When hexagonal Y3Mg3PdCuAg [#174] is calculated with r²SCAN, the interband ε2 (3 eV) is 8.0 and the interband ε2 (5 eV) is 4.9.